Simulation summary

monoclinic Al4 S2 Se3 [C2/m] by DFT-HSE06 -> mean density of states in a window of roughly ±0.2 eV centred on EF 0.193 states/eV per atom
Heusler MnPd2Sn by r²SCAN+rVV10 -> mean density of states in a window of roughly ±0.2 eV centred on EF 0.373 states/eV per atom, mean carrier speed at the Fermi energy 8.411 10⁵ m/s, spin polarisation near the Fermi level -9.72 %, maximum local spin moment 4.270 Bohr magnetons; vs experiment: ordered moment = 4.2 μB (for Mn)
tetragonal Al4 Fe1 Ni3 [P4/mmm] by LDA (VWN) -> mean density of states in a window of roughly ±0.2 eV centred on EF 0.591 states/eV per atom
orthorhombic Nb1 Rh5 [Cmmm] by DFT-HSE06 -> mean density of states in a window of roughly ±0.2 eV centred on EF 0.496 states/eV per atom, GH 158.9 GPa, Young's modulus (Voigt–Reuss–Hill average) 400.9 GPa, isotropic Poisson ratio (VRH) 0.262, isotropic aggregate VP 6.409 km/s, vt (polycrystal) 3.642 km/s
hexagonal B1 Ga1 Ti1 [P-6m2], biaxially strained by +1% in the (0001) plane by DFT-HSE06 -> mean density of states in a window of roughly ±0.2 eV centred on EF 0.111 states/eV per atom, strain-induced change in total energy 3.569 meV/atom, average in-plane stress (σxx + σyy)/2 (tensile > 0) 4.539 GPa
tetragonal Cs1 In2 K1 Pb2 [P4mm] by DFT (LDA) (remark: doubtful) -> mean density of states in a window of roughly ±0.2 eV centred on EF 0.172 states/eV per atom
rhombohedral O1 Ti3 [R-3c] by r²SCAN+SOC -> mean density of states in a window of roughly ±0.2 eV centred on EF 0.502 states/eV per atom
hexagonal Ag1 Mg1 Sn1 [P63/mmc] by optB86b-vdW (remark: doubtful) -> mean density of states in a window of roughly ±0.2 eV centred on EF 0.428 states/eV per atom
trigonal F2 Li1 Mn3 S4 [P-3m1], uniaxial strain ε = +2% along [11-20] by r²SCAN+rVV10 -> mean density of states in a window of roughly ±0.2 eV centred on EF 0.260 states/eV per atom, spin polarisation near the Fermi level 95.20 %, maximum local spin moment 4.144 Bohr magnetons, strain-induced change in total energy 1.667 meV/atom, stress along the uniaxial loading direction (positive for tension) 1.750 GPa
cubic Cu1 Ga1 Ge1 [F-43m] by OFR2 -> mean density of states in a window of roughly ±0.2 eV centred on EF 0.317 states/eV per atom, mean carrier speed at the Fermi energy 10.90 10⁵ m/s
Cd3Sb2 [P-3m1], on the lattice of In3Sb2 by rev-vdW-DF2 -> mean density of states in a window of roughly ±0.2 eV centred on EF 0.477 states/eV per atom
NiSi2 [Fm-3m], +4.5% shear strain between [110] and [001] by HISS -> mean density of states in a window of roughly ±0.2 eV centred on EF 0.224 states/eV per atom, mean carrier speed at the Fermi energy 7.494 10⁵ m/s, strain-induced change in total energy 5.957 meV/atom, σ_shear 4.239 GPa
Hf5Pd [P4/mmm] by DFT-HSE06 -> mean density of states in a window of roughly ±0.2 eV centred on EF 0.722 states/eV per atom
monoclinic Hf1 Se3 [P21/m], biaxially strained by -1% in the (001) plane by DFT (LDA) -> mean density of states in a window of roughly ±0.2 eV centred on EF 0.100 states/eV per atom
orthorhombic Ag1 Zn3 [Cmmm] by HISS -> mean density of states in a window of roughly ±0.2 eV centred on EF 0.190 states/eV per atom, mean carrier speed at the Fermi energy 13.19 10⁵ m/s
hexagonal As1 Ge1 Hf4 N2 [P-6m2], same cell size and shape as Hf4AuGeN2 by LAK -> mean density of states in a window of roughly ±0.2 eV centred on EF 0.333 states/eV per atom
Ru2Si [Fm-3m] by DFT (LDA) -> mean density of states in a window of roughly ±0.2 eV centred on EF 1.066 states/eV per atom, mean carrier speed at the Fermi energy 5.108 10⁵ m/s
Co2LiSn [Fm-3m], on the lattice of Co2FeSn by WC -> mean density of states in a window of roughly ±0.2 eV centred on EF 0.858 states/eV per atom, mean carrier speed at the Fermi energy 2.896 10⁵ m/s, maximum local spin moment 0.000 Bohr magnetons
Ba2Zn2SnAs [P-6m2] by rMS-RPBEl -> mean density of states in a window of roughly ±0.2 eV centred on EF 0.741 states/eV per atom
AlW4 [I4/m] by DFT-r2SCAN -> mean density of states in a window of roughly ±0.2 eV centred on EF 0.442 states/eV per atom
triclinic F6 K3 Zn1 [P-1] by DFT (LDA) (remark: doubtful: a missing or small moment may come from starting with too little spin, or none) -> mean density of states in a window of roughly ±0.2 eV centred on EF 1.000 states/eV per atom
tetragonal Ga1 Hf1 In2 [I-4m2], same cell size and shape as HfIn2Al by OFR2 -> mean density of states in a window of roughly ±0.2 eV centred on EF 0.325 states/eV per atom, mean carrier speed at the Fermi energy 6.997 10⁵ m/s
trigonal Al2 Ba1 Mg1 Pd2 [P-3m1] by DFT-r2SCAN -> mean density of states in a window of roughly ±0.2 eV centred on EF 0.554 states/eV per atom
TiTaAgC [R3m] by DFT (LDA) -> mean density of states in a window of roughly ±0.2 eV centred on EF 0.569 states/eV per atom, mean carrier speed at the Fermi energy 1.885 10⁵ m/s
CoNi2AgAl4 [P4/mmm] by HISS+SOC (remark: doubtful: the run may have ended in a false, metastable or unconverged electronic or spin state) -> mean density of states in a window of roughly ±0.2 eV centred on EF 0.321 states/eV per atom
tetragonal In1 Pt2 Sr1 Zn1 [I-4m2] by DFT (LDA) -> mean density of states in a window of roughly ±0.2 eV centred on EF 0.398 states/eV per atom
cubic Mg2 Sr1 [Fd-3m] by DFT-HSE06 (remark: doubtful) -> mean density of states in a window of roughly ±0.2 eV centred on EF 0.745 states/eV per atom
orthorhombic Cu2GeSe3 [Imm2], +0.5% biaxial strain in the (001) plane by DFT-r2SCAN -> mean density of states in a window of roughly ±0.2 eV centred on EF 0.132 states/eV per atom, strain-induced change in total energy 0.265 meV/atom, average in-plane stress (σxx + σyy)/2 (tensile > 0) 0.385 GPa
Cu2MoBr6 [R-3] by DFT (LDA) -> mean density of states in a window of roughly ±0.2 eV centred on EF 0.511 states/eV per atom, spin polarisation near the Fermi level 99.60 %, maximum local spin moment 1.673 Bohr magnetons
tetragonal B1 Ir1 Ni2 Zn1 [P4/mmm] by OFR2 -> mean density of states in a window of roughly ±0.2 eV centred on EF 0.247 states/eV per atom
TiVCr4 [F-43m] by DFT (LDA) -> mean density of states in a window of roughly ±0.2 eV centred on EF 0.746 states/eV per atom
ZrNi2As2 [I4/mmm] by DFT-HSE06 -> mean density of states in a window of roughly ±0.2 eV centred on EF 0.383 states/eV per atom